| Compound | Space group | Functional | Reflectivity (450 nm) [%] | Reflectivity (550 nm) [%] | Reflectivity (633 nm) [%] | Reflectivity (650 nm) [%] |
|---|---|---|---|---|---|---|
| NbTi2Ge6 | C222 | r²SCAN | 56 | 56 | 55 | 55 |
| CoV | Pm-3m | r²SCAN | 57 | 56 | 56 | 56 |
| YbNbB2O6 | R-3 | r²SCAN | 11 | 10 | 10 | 10 |
| Al2Au2Tb | P4/nmm | r²SCAN | 46 | 47 | 58 | 59 |
| TiFeCuGa | F-43m | r²SCAN | 49 | 46 | 44 | 45 |
| Al8AgY3 | R3m | r²SCAN | 60 | 63 | 62 | 61 |
| InMgLa2 | P4/mmm | r²SCAN | 59 | 57 | 58 | 58 |
| IrRuNiNb | Pmmm | r²SCAN | 67 | 67 | 64 | 64 |
| SnPd4Sc5 | P4/mmm | r²SCAN | 33 | 44 | 52 | 55 |
| GaNbGe | Cmcm | r²SCAN | 48 | 50 | 50 | 49 |
| ZnRh2Zr | P4/mmm | r²SCAN | 59 | 55 | 55 | 55 |
| AlZn2Rh4Mg | P4/mmm | r²SCAN | 49 | 49 | 49 | 50 |